## In2Ga2SSe3 (space group P3m1)
HSE results
computed smallest direct gap: 1.179 eV

## germanium carbide (space group P3m1)
r²SCAN results
incompressibility: 190 GPa

## nickel monoantimonide (space group Fm-3m)
GGA-PBE results
crystallographic density D_x: 8.254 g/cm^3
mean nearest-neighbor separation: 2.628 Å
lattice parameter a: 5.256 Å
minimum nearest-neighbour distance for Ni: 2.628 Å
expt.: NiSb (breithauptite, niccolite type, P63/mmc): density 8.639 g/cm³ (298 K, X-ray diffraction)

## α-quartz silicon dioxide (space group P3221), (0001) biaxial strain, ε = -0.5%
GGA-PBE results
elastic strain energy: 0.329 meV atom⁻¹
mean in-plane stress σ_∥ (positive = tensile): -0.401 GPa

## hcp Rh (space group P63/mmc)
DFT-LDA results
average DOS within approximately ±0.2 eV of the Fermi level: 1.533 states/eV per atom

## CoMnTl2I6 (space group P-3m1)
PET-OMat-S (machine-learned potential) results
atomic volume: 37.9 A^3/atom

## PbZnSe2 (space group R-3m), -2.4% biaxial strain in the (0001) plane
revPBE+D3(BJ) results
atomic volume: 22.4 A^3/atom

## In4GaP4As (space group Cm), -2% biaxial strain in the (001) plane
GGA-PBEsol results
maximum first-shell bond length around arsenic: 2.602 Å
out-of-plane strain normal to (001): 1.986 %

## AlBaSiH (space group P3m1), (0001) biaxial strain, ε = -2.4%
GGA-PBE results
remark: doubtful: it includes the strain energy of another functional's geometry
elastic strain energy: 17.31 meV atom⁻¹

## LuPb2NbO6 (space group P4/mmm)
r²SCAN results
formation enthalpy: -2.42 eV/atom

## ReVHf (space group Imma), uniaxial strain ∥ [100]: +2%, transverse dimensions constant
GGA-PBEsol results
average DOS within approximately ±0.2 eV of the Fermi level: 0.514 states/eV per atom
elastic strain energy: 5.842 meV atom⁻¹
σ (uniaxial, tension positive): 6.002 GPa

## CdCu2SiO4 (space group P-3m1), in the unit cell of Cu2ZnSiO4
GGA-PBE results
average DOS within approximately ±0.2 eV of the Fermi level: 0.316 states/eV per atom
spin polarization near the Fermi level: -27.41 %
maximum local spin moment: 0.106 μ_B

## RuCoNi2Si8 (space group P2/m), +1.2% biaxial strain in the (001) plane
GGA-PBE results
average DOS within approximately ±0.4 eV of the Fermi level: 0.302 states/eV per atom
elastic strain energy: 3.044 meV atom⁻¹
mean in-plane stress σ_∥ (positive = tensile): 2.966 GPa

## Mo4Se3Te5 (space group Pm), at 2 GPa
r2SCAN+rVV10 results
computed electronic band gap: 0.00 eV

## magnesia (space group P63mc)
SevenNet-l3i5 (machine-learned potential) results
modulus of rigidity (Hill average): 46.93 GPa
polycrystalline Young's modulus (Hill): 124.0 GPa
elastic stiffness constant C11: 183.8 GPa
elastic stiffness constant C12: 96.86 GPa
elastic stiffness constant C13: 71.02 GPa
elastic stiffness constant C33: 193.4 GPa
expt.: MgO (cubic, Fm-3m): Young's modulus 320 GPa; MgO (periclase, Fm-3m): shear modulus 129.4 GPa (298 K, Voigt-Reuss-Hill average)

## Mn3CuZn4 (space group Im-3m), -3% biaxial strain in the (111) plane
DFT-LDA results
magnetic moment: 0.00 μ_B/atom